crystal & space group & theory & calculated energy band gap [eV] \\
\hline
BaSrZnS3 & Pnma & HSE & 3.15 \\